Simulation summary

Compound	Symmetry	Functional	Modulus of rigidity (G) [GPa]	Young's modulus E [GPa]
Sc2ZrN3	I4/mmm	r2SCAN	176	422
CuCd2InS4	I-42m	r2SCAN+rVV10	20	56
Mn5C2	C2/c, no. 15	r2SCAN+rVV10	83	210
Ba3Ta2O7	I4/mmm	r2SCAN	71	183
HgTi3N2	P63/mmc	r2SCAN	111	277
RuNi2	Immm, no. 71	r2SCAN	106	271
In2BeTe4	I-4, no. 82	r2SCAN+rVV10	20	50
Nb2CS MAX phase	P63/mmc	r2SCAN	99	254
Y2CuGe4	Amm2	r2SCAN+rVV10	55	137
Sn2Cu2Ca	C2/m, no. 12	r2SCAN+rVV10	33	85
Co3Fe2Si	P-3m1, no. 164	r2SCAN	122	307
chalcopyrite TlCuS2	I-42d	r2SCAN+rVV10	23	61
W7Mo	Im-3m	r2SCAN	156	401
GaPSe2S2	C2	r2SCAN+rVV10	18	45
Zn3Te2Se	Imm2	r2SCAN	27	69
Aurivillius-phase Ta2Bi2CaO9	Cmc2_1, no. 36	r2SCAN	67	159
Zn4P6S18	C2/m, no. 12	r2SCAN+rVV10	9	24
Ga2RhLa	Cmmm, no. 65	r2SCAN	35	93
Al22Mg7O40	Cm, no. 8	r2SCAN	112	284
VCsN2	Fd-3m, no. 227	r2SCAN	50	132
AgBr2	C2/m	r2SCAN+rVV10	9	23
InMn7N2	P4/mmm, no. 123	r2SCAN	71	174
Pt3MgO6	Cmmm, no. 65	r2SCAN	78.3	209
ordered In0.5GaAl0.5O3	P-1, no. 2	r2SCAN	78	203